Calculated properties

the reaction Al(Me-amd)I* → Al(Me-amd)* + I* on Al/Cu-terminated η2-CuAl(001) (axes b < c < a), Me-amd: N,N'-dimethylacetamidinate
functional: rev-vdW-DF2
remark: this method missed its lab check; the saddle has no imaginary mode on a rigid slab; the top lies below the separated reactants or products
activation barrier from the adsorbed reactant: 0.57 eV

reaction MoO2(acac)2* → MoO2(acac)* + acac* on Mo(110) precovered with 24.0 B per nm², 1.75 nm² cell, acac: acetylacetonate
functional: rev-vdW-DF2
remark: this method missed its lab check on clean surfaces' barriers; a ligand has nearly left the adsorbed molecule; the search may have missed a lower arrangement of the layer; the saddle is mainly another motion than the bond's breaking
activation barrier from the adsorbed reactant: 1.21 eV

Zr(C2H5)I3* → ZrI3* + C2H5* on aluminum-terminated D0₂₃-phase ZrAl3(110)
functional: RPBE//rev-vdW-DF2
activation barrier from the adsorbed reactant: 0.38 eV

CHCHCHCHCH* → CHCHCHCH* + CH* on Al-terminated Ni2Al3(10-11)
functional: RPBE//rev-vdW-DF2
activation barrier from the adsorbed reactant: 0.75 eV

reaction Ru(C6H6)(chd)* → Ru(chd)* + C6H6* on Al-terminated RuAl(100) precovered with 4.3 C2H5 per nm², 1.61 nm² cell, chd: 1,3-cyclohexadiene
functional: RPBE//rev-vdW-DF2
remark: the barrier may be too high, as the path starts above the reactants' lowest state; the saddle has no imaginary mode on a rigid slab; the reactant is unbound in this method, so this means little
activation barrier from the adsorbed reactant: 2.84 eV

reaction CoCp(CO)2* → Co(cyclo[CCHCHCHCH])(CO)2* + H* on Si-terminated CoSi2(111) precovered with 3.4 (Cp) per nm², simulation cell of 1.49 nm² in the surface plane
functional: RPBE//rev-vdW-DF2
remark: the barrier may be far too high, as the path may not begin at the reactant's lowest pose; the surface itself rearranges; the layer rearranges into a higher form than its reference, and a lower one may exist; the search may have missed a lower arrangement of the layer; the reactant is unbound in this method, so this means little
activation barrier from the adsorbed reactant: 3.49 eV

the reaction N2H4* → 2 NH2* on Ir(111) precovered with 1.9 (EtCp) per nm², 1.61 nm² cell
functional: rev-vdW-DF2
remark: this method missed its lab check on clean surfaces' barriers
activation barrier from the adsorbed reactant: 0.38 eV
reverse activation barrier from the separately adsorbed products: 1.35 eV

Ru(CO)5(a) → Ru(CO)4(a) + CO(a) on hydrogen-precovered ruthenium (0001) at 7.5 H nm⁻², simulation cell of 1.59 nm² in the surface plane
functional: RPBE//rev-vdW-DF2
remark: a ligand is bound by another atom than usual; it may split as it lands
activation barrier from the adsorbed reactant: 0.11 eV

reaction Al(C2H5)(dmap)* → Al(C2H5)* + dmap* on Al-terminated NiAl(100), dmap: 1-dimethylamino-2-propoxide
functional: RPBE//rev-vdW-DF2
activation barrier from the adsorbed reactant: 0.31 eV

the reaction MoH(Cp)* → MoH* + (Cp)* on Si-terminated Mo5Si3(110)
functional: rev-vdW-DF2
remark: this method missed its lab check; the saddle has no imaginary mode on a rigid slab
activation barrier from the adsorbed reactant: 2.75 eV

reaction Hf(CH3O)(MeCp)2(CH3)(NH)* → Hf(CH3O)(MeCp)2(NH)* + CH3* on Hf/N-terminated HfN(100)
functional: optB88-vdW//rev-vdW-DF2
remark: the same calculation in rev-vdW-DF2 missed its lab check
activation barrier from the adsorbed reactant: 0.40 eV

Rh(CH2CHCH2)3* → Rh(CH2CHCH2)2(CH2CHCH)* + H* on Rh(111) precovered with 7.6 CO/nm², simulation cell of 1.57 nm² in the surface plane
functional: optB88-vdW//rev-vdW-DF2
remark: the same calculation in rev-vdW-DF2 missed its lab check on clean surfaces' barriers; an adsorbed state may be short-lived
activation barrier from the adsorbed reactant: 0.66 eV

elementary step SiH2I* → SiHI* + H* on the Si-terminated (210) surface of HfSi (cell with b < c < a)
functional: RPBE//rev-vdW-DF2
remark: the barrier may be far too high, as the path may not begin at the reactant's lowest pose
activation barrier from the adsorbed reactant: 0.45 eV

decomposition of SiHF* into SiF* and H* over Ni/Si-terminated NiSi(010) (lattice constants ordered b < a < c)
functional: r²SCAN+rVV10//rev-vdW-DF2
remark: the same calculation in rev-vdW-DF2 missed its lab check
activation barrier from the adsorbed reactant: 0.49 eV

surface reaction SiClI_ads → SiCl_ads + I_ads on Ti5Si3(0001), Si/Ti termination
functional: RPBE//rev-vdW-DF2
remark: the program warned about an electronic state; further bonds break past the saddle
activation barrier from the adsorbed reactant: 1.06 eV

H2* dissociation to 2 H* on IrAl(110) (Al/Ir termination, 8.8 Cl/nm² precoverage), simulation cell of 1.02 nm² in the surface plane
functional: RPBE//rev-vdW-DF2
remark: the barrier may be too low, as DFT didn't follow the whole path
activation barrier from the adsorbed reactant: 2.02 eV
energy of the transition state relative to the gas-phase reactant: 2.02 eV

TiSi2(131) surface step SiF4(ad) → SiF3(ad) + F(ad) (Strukturbericht C54, Si/Ti-terminated, cell edges a < b < c)
functional: RPBE//rev-vdW-DF2
remark: DFT didn't follow the whole path
activation barrier from the adsorbed reactant: 0.40 eV
energy of the transition state relative to the gas-phase reactant: 0.36 eV

the reaction SiH3Cl* → SiH2Cl* + H* on Si-terminated MnP-type RhSi(011) (axes b < a < c) precovered with 15.2 F per nm², 1.58 nm² cell
functional: r²SCAN+rVV10//rev-vdW-DF2
remark: the same calculation in rev-vdW-DF2 missed its lab check on clean surfaces' barriers; the surface itself rearranges; the layer rearranges into a lower form than its reference; an adsorbed state may be short-lived; the layer has a lower arrangement that the search missed; counts from the reactant's rearranged layer; the top may be too high, as its layer is in a higher form than the reactant's; may include a further rebuilding of the surface; the layer is metastable; a lower path, on which other bonds change too, may exist; only an estimate, as no saddle converged; a reactant or product has no intact minimum
activation barrier from the adsorbed reactant: 1.67 eV

reaction Ta((CH3)3CN)(N(CH3)2)2(NH2)* → Ta((CH3)3CN)(N(CH3)2)2(NH)* + H* on N-terminated ε-TaN(10-11)
functional: optB88-vdW//rev-vdW-DF2
remark: the same calculation in rev-vdW-DF2 missed its lab check
activation barrier from the adsorbed reactant: 1.12 eV

reaction Sc(Me-amd)Cp2* → Sc(Me-amd)(Cp)* + (Cp)* on Sc/Si-terminated ScSi(010) (axes c < a < b), Me-amd: N,N'-dimethylacetamidinate
functional: rev-vdW-DF2
remark: this method missed its lab check; an adsorbate's ring lies on the surface, and has nearly left its metal
activation barrier from the adsorbed reactant: 0.10 eV

reaction CH2C(CH2)NC* → CH2CCH2* + CN* on Ni-terminated δ-Ni2Si(100) (axes b < a < c) precovered with 7.6 Si per nm², simulation cell of 1.05 nm² in the surface plane
functional: r²SCAN+rVV10//rev-vdW-DF2
remark: the same calculation in rev-vdW-DF2 missed its lab check on clean surfaces' barriers; the barrier may be too high, as the path starts above the reactants' lowest state
activation barrier from the adsorbed reactant: 1.26 eV
reverse activation barrier from the separately adsorbed products: 1.28 eV
energy of the transition state less that on the clean surface, both relative to the gas: 0.27 eV

the reaction AlH(N(CH3)2)2* → Al(N(CH3)2)2* + H* on Al/Cu-terminated θ-CuAl2(101)
functional: RPBE//rev-vdW-DF2
activation barrier from the adsorbed reactant: 0.33 eV
energy of the transition state relative to the gas-phase reactant: -0.53 eV

reaction Ti(CH3)Cl3* → Ti(CH2)Cl3* + H* on Al-terminated γ-TiAl(110) precovered with 3.7 CH3CH(CH2)CH3 per nm², simulation cell of 1.37 nm² in the surface plane
functional: r²SCAN+rVV10//rev-vdW-DF2
remark: the same calculation in rev-vdW-DF2 missed its lab check on clean surfaces' barriers; the layer rearranges into a higher form than its reference, and a lower one may exist; the barrier may be too high, as the path starts above the reactants' lowest state; the surface itself rearranges; may include a further rebuilding of the surface; the slab's lower magnetic state isn't used
activation barrier from the adsorbed reactant: 0.65 eV

H transfer to the surface (SiHCl3* → SiCl3* + H*) on the Si-terminated Mo3Si(110) slab with a preadsorbed I layer of 5.9 atoms nm⁻², simulation cell of 1.35 nm² in the surface plane
functional: RPBE//rev-vdW-DF2
remark: the barrier may be too high, as the path starts above the reactants' lowest state; the layer rearranges into a higher form than its reference, and a lower one may exist; the reactant is unbound in this method, so this means little
activation barrier from the adsorbed reactant: 2.72 eV

chlorine transfer to the surface (WO2Cl2* → WO2Cl* + Cl*) on tetragonal WSi2(112) with Si termination and an initial Cl adatom density of 8.0 nm⁻², simulation cell of 1.24 nm² in the surface plane
functional: RPBE//rev-vdW-DF2
remark: the surface itself rearranges; the layer rearranges into a higher form than its reference, and a lower one may exist; an adsorbed state may be short-lived; the layer has a lower arrangement that the search missed; the saddle has no imaginary mode on a rigid slab; may include a further rebuilding of the surface; the reactant is unbound in this method, so this means little
activation barrier from the adsorbed reactant: 0.16 eV

elementary step SiH2I2* → SiHI2* + H* on CoSi(100) (Co/Si termination) precovered with 1.9 cyclopentadienyl (Cp) per nm², simulation cell of 1.56 nm² in the surface plane
functional: RPBE//rev-vdW-DF2
remark: it may split as it lands
activation barrier from the adsorbed reactant: 0.40 eV

reaction Mo(cyclo[CCHCHCHCH])* → Mo* + cyclo[CCHCHCHCH]* on Mo/N-terminated β-Mo2N(001)
functional: optB88-vdW//rev-vdW-DF2
remark: the same calculation in rev-vdW-DF2 missed its lab check; DFT didn't follow the whole path
activation barrier from the adsorbed reactant: 1.44 eV

reaction Si3H8* → SiH3SiH2SiH2* + H* on Si-terminated PtSi(011) (axes b < a < c) precovered with 3.8 CH2CHCH2 per nm², simulation cell of 1.58 nm² in the surface plane
functional: optB88-vdW//rev-vdW-DF2
remark: the same calculation in rev-vdW-DF2 missed its lab check on clean surfaces' barriers; the saddle has no imaginary mode on a rigid slab
activation barrier from the adsorbed reactant: 0.86 eV
reverse activation barrier from the separately adsorbed products: 1.59 eV
energy of the transition state relative to the gas-phase reactant: 0.20 eV

bond scission in RhCl(CO)2* to give RhCl(CO)* and CO* on the RhAl(110) slab terminated by Al and Rh and precovered with rhodium at 15.8 atoms/nm², simulation cell of 1.01 nm² in the surface plane
functional: RPBE//rev-vdW-DF2
remark: the surface itself rearranges
activation barrier from the adsorbed reactant: 0.21 eV
energy of the transition state relative to the gas-phase reactant: -2.27 eV

cyclo[C(CH3)(SiI)CHCHCHCH](ads) → cyclo[C(CH3)(Si)CHCHCHCH](ads) + I(ads) on Si-terminated ZrSi2(021), axes ordered c < a < b
functional: r²SCAN+rVV10//rev-vdW-DF2
remark: the same calculation in rev-vdW-DF2 missed its lab check
activation barrier from the adsorbed reactant: 0.35 eV

decomposition of adsorbed CHCHCH to adsorbed C2H2 and adsorbed CH on the Co(0001) surface
functional: r²SCAN+rVV10//rev-vdW-DF2
remark: the same calculation in rev-vdW-DF2 missed its lab check; the saddle has no imaginary mode on a rigid slab; DFT didn't follow the whole path
activation barrier from the adsorbed reactant: 0.91 eV

SiHF2(a) → SiHF(a) + F(a) on the Pt(111) facet
functional: r²SCAN+rVV10//rev-vdW-DF2
remark: the same calculation in rev-vdW-DF2 missed its lab check
activation barrier from the adsorbed reactant: 1.67 eV